Task: estimate the ωB97M-V//ωB97X-D3(BJ) result for the gas-phase dissociative electron attachment e⁻ + ZrCl3(dmp) → ZrCl3⁻ + dmp (dmp: 3-dimethylaminopropyl) (remark: not checked against measurements; a ground state's spin is unsure).
Answer: thermochemical threshold energy at 0 K 2.35 eV

Q: What does ωB97M-V//ωB97X-D3(BJ) give for dissociative electron ionisation of isolated Hf(OH)₄ (products: Hf(OH)₃, OH⁺, 2 e⁻) (remark: not checked against measurements)?
A: The thermochemical threshold energy at 0 K is 18.64 eV.

Task: estimate the CCSD(T)//ωB97X-D3(BJ) result for dissociative electron ionisation of isolated ZrCl(OH) (products: ZrCl, OH⁺, 2 e⁻) (remark: not checked against measurements; a ground state's spin is unsure).
Answer: thermochemical threshold energy at 0 K 18.77 eV

Q: What does B2GP-PLYP-D3(BJ)//ωB97X-D3(BJ) give for the gas-phase dissociative ionization e⁻ + GaH2(NEtMe) → GaH2⁺ + NEtMe + 2 e⁻ (remark: not checked against measurements)?
A: The thermochemical threshold energy at 0 K is 10.44 eV.

Task: estimate the PBE0-D3(BJ)//ωB97X-D3(BJ) result for the gas-phase DI channel e⁻ + CF₂ClCF₂Cl → 2e⁻ + CF₂ClCFCl⁺ + F (parent molecule: 1,2-dichlorotetrafluoroethane).
Answer: thermochemical threshold energy at 0 K 13.45 eV

Q: What does B2GP-PLYP-D3(BJ)//ωB97X-D3(BJ) give for the gas-phase dissociative ionization e⁻ + Sn(vinyl) → Sn + C2H3⁺ + 2 e⁻ (remark: not checked against measurements; an atom's spin-orbit lowering may be too small)?
A: The thermochemical threshold energy at 0 K is 11.27 eV.

Q: What does PBE0-D3(BJ)//ωB97X-D3(BJ) give for the gas-phase EI fragmentation Y(SH) + e⁻ → [SH]⁺ + Y + 2e⁻ (remark: not checked against measurements; an atom's spin-orbit lowering may be too small)?
A: The thermochemical threshold energy at 0 K is 14.16 eV.

Task: estimate the r²SCAN-D4//ωB97X-D3(BJ) result for e + PdO → Pd+ + O- + e (ion-pair production, gas phase) (remark: not checked against measurements; includes a large, rough spin-orbit shift).
Answer: thermochemical threshold energy at 0 K 9.80 eV

Task: estimate the r²SCAN-D4//ωB97X-D3(BJ) result for the gas-phase ion-pair formation e⁻ + Ru(EtCp)2 → Ru(EtCp)⁺ + EtCp⁻ + e⁻ (remark: not checked against measurements).
Answer: thermochemical threshold energy at 0 K 9.75 eV

Task: estimate the PBE0-D3(BJ)//ωB97X-D3(BJ) result for the reaction Au(CO)(g) + e⁻ → Au⁻(g) + CO(g) (remark: not checked against measurements).
Answer: thermochemical threshold energy at 0 K -1.30 eV

Task: estimate the ωB97M-V//ωB97X-D3(BJ) result for dissociative electron ionisation of isolated Sc(NCO)₃ (products: Sc(NCO)₂, NCO⁺, 2 e⁻) (remark: not checked against measurements).
Answer: thermochemical threshold energy at 0 K 16.85 eV

Task: estimate the r²SCAN-D4//ωB97X-D3(BJ) result for the gas-phase ion-pair formation e⁻ + RhCp(C2H4)(CO) → RhCp(C2H4)⁻ + CO⁺ + e⁻ (remark: not checked against measurements).
Answer: thermochemical threshold energy at 0 K 15.22 eV